First-principles data

At the r2SCAN+rVV10 level, a free-standing (111) film of 5 cation layers cut from monoclinic (P21/c) ZrO2 (with 1 × (O added as a peroxide) on each face per 49 Å² cell) (remark: not checked against measurements) shows a change from the bulk in the spacing between cation layers 1 and 2 (counted from the surface, mean of both faces) of -0.2 % and a change from the bulk in the spacing between cation layers 2 and 3 (counted from the surface, mean of both faces) of 0.4 %.

According to DD-r2SCAN, In on Hf's site in monoclinic HfO2 (P21/c) (net spin 2 μB at charge +1 and 1 μB at charge 0) (remark: the same atoms are lower as another defect) has a mass-weighted displacement ΔQ between the charge states (+1/0) of 3.33 amu^½ Å and a largest displacement of an atom between the charge states (+1/0) of 0.17 Å.

According to ωB97M-V/SMD//B3LYP-D4 with no outer waters, [Au(OH)2(H2O)2]+ in water (square-planar geometry, singlet state) has a HOMO energy of -10.987 eV, a LUMO energy (may be a diffuse state) of -1.217 eV, a continuum solvation energy of -364.2 kJ/mol and a dipole moment (about the center of mass) of 8.45 D.

According to r²SCAN, an O atom (bonded to 1 In and 3 Zn; 3.34 Å from the defect) at interstitial H (charge +1; as a hydroxyl; nearest metals In at 2.6 Å, In at 2.7 Å, In at 2.8 Å, Ga at 2.8 Å and In at 2.9 Å) in In-Ga-Zn oxide (amorphous, 3:1:2 metal atomic ratio) (remark: such values missed their lab check; a learned potential made the glass; the sign means little, as η is near 1) has a quadrupole coupling C_Q of ¹⁷O of 1.95 MHz and a field-gradient asymmetry η of 0.93.

According to r²SCAN, cleavage along a (111) plane doped with Nb at Al sites in Al (aluminium) (Fm-3m) (Nb areal density 3.63 nm⁻², i.e. 1 per 4 in-plane primitive cells, uncharged cell, interlayer spacing 2.30 Å at the cut) has a traction (at a rigid opening of 2.2 Å) of 2.91 GPa.

At the ωB97M-V//ωB97X-D3(BJ) level, gaseous GaCl(OiPr) (name: chloro(isopropoxo)gallium) shows a change in the anion's energy on relaxing from the neutral's geometry of -0.80 eV.

At the optB88-vdW//r2SCAN+rVV10 level, tetrakis(dimethylamido)hafnium adsorbed on a full inhibitor layer of pyridine (bound by pyridine → C5H4N* + ½ H2; 4.7 per nm²), less one molecule per cell, on bare W(110) (1.48 nm² cell) (remark: not checked against measurements) shows a molecular adsorption energy (negative if bound) of -1.03 eV.

According to GGA-PBEsol, Hf on Si's site paired with one Si vacancy in HfSi (Pnma) (remark: not checked against measurements) has a binding energy (positive if they attract) (Si vacancy and Hf on Si's site) of 1.36 eV.

At the HISS level, a phosphorus substitutional on nitrogen in beta-trisilicon tetranitride (P63/m) (N sublattice position coordinated by 3 Si atoms, mean separation 1.74 Å, total spin magnetization 0 μB (charge state 0), 1 μB (charge state -1)) (remark: one charge is never the lowest (negative U); the carrier changes its orbital on the way; such barriers missed their lab check, and real ones can be far lower) shows a classical capture barrier from the configuration-coordinate curves (electron capture at charge 0) of 0.14 eV.

According to PBE0-D3(BJ)//ωB97X-D3(BJ), the gas-phase DI channel e⁻ + CrCl2 → 2e⁻ + CrCl⁺ + Cl (remark: not checked against measurements) has a thermochemical threshold energy at 0 K of 12.08 eV.

At the transition-state theory on r2SCAN+rVV10 level, one He atom in organosilicate glass (SiCOH) with CH2 as a quarter of its bridges (modelled as Si32C16O48H32) (at one cell's bottleneck, in a ring of 8 Si, 2 C and 6 O atoms, centred 2.17 Å from the nearest atom of the undisturbed glass, closest contact He to H 2.20 Å) (remark: not checked against measurements; the glass is a bond-switching model; uncertain by an order of magnitude or more; a real film may be far more permeable) shows a log10 of the permeability in mol/(m s Pa) (that cell's, dilute gas, 25 °C) of -16.9, a log10 of the permeability in mol/(m s Pa) (that cell's, dilute gas, 200 °C) of -15.5 and a log10 of the permeability in mol/(m s Pa) (that cell's, dilute gas, 400 °C) of -14.8.

At the ωB97X-D3(BJ) level, the gas-phase transition state leading from H2O + SiCl(OSiH3)3 to HCl + Si(OH)(OSiH3)3 (singlet path; second reactant: a molecular model of a chloride; surface modeled: silica) shows a magnitude of the imaginary frequency of 136 cm-1 and a total Hirshfeld charge on the first reactant's atoms of 0.31 e.

According to GGA-PBEsol, Mn-substituted Ir(111) with 25% Mn in the first atomic layer (remark: the added element's arrangement is assumed) has a d-band centre of top-layer Ir relative to the Fermi level of -2.11 eV and a d-band centre of top-layer Mn relative to the Fermi level of -0.63 eV.

According to rev-vdW-DF2//r2SCAN+rVV10, MoF6 adsorbed on a full inhibitor layer of bis(dimethylamino)dimethylsilane (bound by SiMe2(NMe2)2 + H* → SiC4H12N* + C2H7N; 2.1 per nm²), less one molecule per cell, on amorphous SiO2 with 4.1 OH per 100 Å² of surface (1.45 nm² supercell) (remark: not checked against measurements; its electronic state is in doubt; one patch of a glass that a learned potential made; the reference layer relaxed to a lower form; the slab has a lower form) has a molecular adsorption energy (negative if bound) of -0.42 eV.

At the r2SCAN + SOC + Boltzmann transport with a constant mean free path level, C15 LaRh2 (Fd-3m) (at the r2SCAN equilibrium geometry) (remark: the same calculation in r2SCAN missed its lab check) shows an apparent carrier density from the size of the mean Hall coefficient at 295 K of 2.47 ×10²² cm⁻³ and a Hall mobility at 295 K per nm of mean free path of 1.39 cm²/(V s).

At the r2SCAN+rVV10//rev-vdW-DF2 level, CH2CHCH adsorption on Si-terminated MnP-type RhSi(011), axes ordered b < a < c (remark: the same calculation in rev-vdW-DF2 missed its lab check) shows a formation energy (against CH4(g) and H2(g)) of 2.80 eV.

At the r2SCAN+rVV10 level, H-adsorbed NiAl(110) (θ = 17.3 H/nm², initially adsorbate-free surface) (0.92 nm² surface cell) shows a mean Bader charge (added H bonded to 1 Al and 1 Ni) of -0.56 e, a mean H-Ni bond length (added H bonded to 1 Al and 1 Ni) of 1.564 Å and a mean H-Al bond length (added H bonded to 1 Al and 1 Ni) of 1.828 Å.

At the r²SCAN level, a Zn atom (bonded to 4 O; 3.30 Å from the defect) at an O vacancy holding one H (charge -1; as H on metal; the missing O was bonded to 1 In and 2 Zn; nearest metals Zn at 1.9 Å, In at 2.2 Å, Zn at 2.4 Å, Ga at 3.0 Å and Zn at 3.5 Å) in amorphous InGaZnO4 (remark: such values missed their lab check; a learned potential made the glass; metals trap two of the electrons, and in HSE06 such forms are almost never as stable as charge +1) shows a quadrupole coupling C_Q of ⁶⁷Zn of -15.0 MHz and a field-gradient asymmetry η of 0.54.

At the r2SCAN + Boltzmann transport level, L12 TaIr3 (Pm-3m) (remark: this method missed its lab check) shows an electron mean free path at 295 K, as ρλ over the phonon-limited resistivity of 17.8 nm and a current-weighted electron mean free path at 295 K of 21.8 nm.

According to optB88-vdW//rev-vdW-DF2, Al(CH3)2Cl adsorbed on Al-terminated γ-TiAl(110) precovered with 8.8 Cl per nm² (1.37 nm² cell) (remark: the same calculation in rev-vdW-DF2 missed its lab check on clean surfaces; the surface itself rearranges; the layer rearranges into a lower form than its reference; an adsorbed state may be short-lived; the search may have missed a lower arrangement of the layer; may include a further rebuilding of the surface; the layer is metastable; it binds differently on the clean surface) has a change in adsorption energy from the clean surface (positive if weaker) of 0.78 eV.

According to LC-ωPBE-D3(BJ)/SMD//B3LYP-D4, In-O cleavage by aqueous HO2⁻ (O-O bond preserved) in an In(OH)2(H2O)-OIn(OH)2(H2O) cluster representing In2O3 (pathway with the entering group first bound to the metal, at 1 M etchant with 3 more explicit waters) (remark: this method missed its lab check; the change with temperature is unreliable; the metal has fewer neighbors than in many solids, so may react far more easily than its film; the metal may hold too few waters; ωB97M-V's barriers on metals are below measured ones; forms with a further bridge, which can be much lower, were left out) has a log10 of the Eyring rate per bond in s⁻¹ (80 °C, 1 mol/L of etchant) of 7.2.

At the ωB97M-V//ωB97X-D3(BJ) level, the polar dissociation of an isolated MoBr2(CO)4 molecule to MoBr(CO)4⁺ and Br⁻ by electron impact (remark: not checked against measurements; a ground state's spin is unsure) shows a thermochemical threshold energy at 0 K of 7.33 eV.

According to RPBE-D3//r2SCAN+rVV10, InMe3 adsorbed on fluorinated rutile TiO2(110), with 5.2 terminal F and 5.2 bridging F per nm² (molecular adsorption, coverage 0.87 nm⁻²) (remark: not checked against measurements; partly dissociated, with a bond stretched by over 18%; the gap nearly closes, so it's sensitive to the cell and method; depends on the slab's thickness; the surface is metastable, as it has a lower form; at best metastable, as a reacted form is lower in r2SCAN+rVV10) has an adsorption energy (negative if bound) of -1.10 eV.

According to rev-vdW-DF2, an ordered monolayer of the carboxylic acid C3H6O2 (R-COOH → RCOO* + ½ H2, R = ethyl) on bare Cu(111) (5.21 molecules per nm², 2 per cell) has a mean number of bonds to the surface of 2 per molecule and a mean bond length from the molecule's O to the surface's Cu of 2.00 Å.

According to B3LYP-D4/C-PCM with no outer waters, [Cd(C2H4NO2)(H2O)4]+ in water (octahedral, singlet, ligand bound by 1 amine N and 1 carboxyl O; ligand, in any protonation state: glycinate) has a O-H bond length of the most positive H of 0.971 Å, a zero-point energy of 432.2 kJ/mol and a coordination number of Cd of 6.

According to RPBE//rev-vdW-DF2, the reaction AlH2I* → AlH2* + I* on Mo(110) (remark: a bond is so stretched that an adsorbate may be little more than its pieces) has an activation barrier from the adsorbed reactant of 0.04 eV.

At the scalar-relativistic CCSD(T) level, an isolated neutral Cl–Y atom pair (spin treatment: unrestricted, state: lowest found) (remark: less sure, as one determinant describes the pair poorly; unlike r2SCAN's) shows a net number of unpaired spins (1.1 Å apart) of 2.

According to transition-state theory on optB88-vdW//r2SCAN+rVV10, the reaction RuO4 → RuO3* + O* at a full inhibitor layer of CF3COOH (bound by CF3COOH → C2O2F3* + ½ H2; 6.3 per nm²) on bare (0001) face of ruthenium (1.57 nm² periodic slab, gas held at 10 Pa) (remark: not checked against measurements; from a constrained structure, not a true saddle; the inhibitors move aside, over an unknown barrier; the rate leaves out the wait in a deeper state, so may be far too fast; the top may be a constrained point on the way into the layer; with estimated vibrations) has a log10 of the net rate per site in s⁻¹, ignoring competing reactions (150 °C) of -32.7, a log10 of the net rate per site in s⁻¹, ignoring competing reactions (250 °C) of -26.3 and a log10 of the net rate per site in s⁻¹, ignoring competing reactions (350 °C) of -22.0.

According to rev-vdW-DF2, the reaction Cu(hfac)2* + H* → Cu(hfac)* + Hhfac* on Al-terminated θ-CuAl2(001) (Hhfac: hexafluoroacetylacetone (enol), hfac: hexafluoroacetylacetonate) (remark: this method missed its lab check) has an activation barrier from the separately adsorbed reactants of 1.21 eV.

At the r2SCAN+rVV10//rev-vdW-DF2 level, the reaction RhCp(CO)2* → RhCp(CO)* + CO* on Rh(211) (remark: the same calculation in rev-vdW-DF2 missed its lab check; a bond is so stretched that an adsorbate may be little more than its pieces; a lower path, on which other bonds change too, may exist; the barrier may be far too high, as the path may not begin at the reactant's lowest pose; it probably has a faster way to split; the slab's lower magnetic state isn't used) shows an activation barrier from the adsorbed reactant of 0.71 eV.

According to PBE0-D3(BJ)//ωB97X-D3(BJ), the gas-phase ion-pair formation e⁻ + NiPr → iPr⁻ + N⁺ + e⁻ (parent molecule: isopropylnitrene) (remark: not checked against measurements) has a thermochemical threshold energy at 0 K of 18.28 eV.

According to ωB97X-D3(BJ), the reactant-side complex along the gas-phase abstraction path from TiI4 + CH3 to TiI3 + CH3I (doublet state) has an entropy at 298 K and 1 bar relative to the separated reactants of -123.8 J/(mol K), a Ti-C distance (additional bond between the two reactants) of 2.85 Å, a Ti-C Mayer bond order (additional bond between the two reactants) of 0.27, a total Hirshfeld charge on the first reactant's atoms of -0.07 e and a net spin population on the first reactant's atoms of 0.23.